{"compound": "AlZr6N4", "space_group": "Cmcm, #63", "method": "r²SCAN", "bare plasma frequency ω_pl [eV]": 3.01, "root-mean-square Fermi velocity [×10⁵ m/s]": 3.67, "ρ_0 × λ [×10⁻¹⁶ Ω m²]": 21.8, "minimum unscreened plasma frequency [eV]": 2.25, "largest principal value of ω_p [eV]": 3.89, "ρλ along the most favorable axis [×10⁻¹⁶ Ω m²]": 13.6}
{"compound": "V4GaC3", "space_group": "P63/mmc, #194", "method": "r²SCAN", "bare plasma frequency ω_pl [eV]": 2.57, "root-mean-square Fermi velocity [×10⁵ m/s]": 2.67, "ρ_0 × λ [×10⁻¹⁶ Ω m²]": 22.2, "minimum unscreened plasma frequency [eV]": 1.40, "largest principal value of ω_p [eV]": 2.99, "ρλ along the most favorable axis [×10⁻¹⁶ Ω m²]": 17.3}
{"compound": "Ba3Mg2Bi4", "space_group": "C2/m, #12", "method": "r²SCAN+rVV10", "bare plasma frequency ω_pl [eV]": 1.29, "root-mean-square Fermi velocity [×10⁵ m/s]": 4.23, "ρ_0 × λ [×10⁻¹⁶ Ω m²]": 132, "minimum unscreened plasma frequency [eV]": 0.37, "largest principal value of ω_p [eV]": 1.73, "ρλ along the most favorable axis [×10⁻¹⁶ Ω m²]": 78.8}
{"compound": "SrNi2Ga2", "space_group": "P4/nmm, #129", "method": "r²SCAN", "bare plasma frequency ω_pl [eV]": 4.57, "root-mean-square Fermi velocity [×10⁵ m/s]": 4.81, "ρ_0 × λ [×10⁻¹⁶ Ω m²]": 11.9, "minimum unscreened plasma frequency [eV]": 3.21, "largest principal value of ω_p [eV]": 5.11, "ρλ along the most favorable axis [×10⁻¹⁶ Ω m²]": 9.28}